Computed values

- ordered Ge₀.₅Si₀.₅O₂ (space group Cmmm), +1% biaxial strain in the (001) plane: rigid-ion Morse (force field) (remark: without LO-TO splitting) top zone-centre optical mode 987 cm-1
- Pb₂HfSnO₆ (space group Pmm2): GGA-PBEsol formation energy from the elements -2.07 eV per atom
- Pb₅CdTe₆ (space group C2/m), +2% uniaxial strain along [100]: GGA-PBEsol lattice parameter along the a axis 7.953 Å, b-axis lattice constant 13.45 Å, lattice constant c 7.748 Å, ρ 8.138 g/cm³, mean nearest-neighbour distance 3.121 Å, shortest Cd–neighbor distance in the first coordination shell 3.052 Å
- YTaO₄ (space group P4̄m2): SevenNet-l3i5+D3(BJ) (machine-learned potential) (remark: without LO-TO splitting) top zone-centre optical mode 672 cm-1 [experiment: YTaO4 (M fergusonite (monoclinic)): highest zone-centre phonon = 825 cm⁻¹ (Raman-active modes only, Raman spectroscopy)]
- TiMo₃Al₂C₂ (space group P3m1), +2% uniaxial strain along [0001], other dimensions held: MACE-MPA-0 (machine-learned potential) total energy per atom referenced to zero strain 5.304 meV atom⁻¹, tension-positive uniaxial stress 6.277 GPa
- YSc₂InN₄ (space group R3m), +0.75% biaxial strain in the (0001) plane: r²SCAN electron effective mass 0.45 m_0
- MoTe₂, 2D sheet: GGA-PBE electron affinity 3.80 eV
- Sr3TiFeO6 (space group R-3c): r²SCAN net spin moment 0.00 Bohr magnetons per atom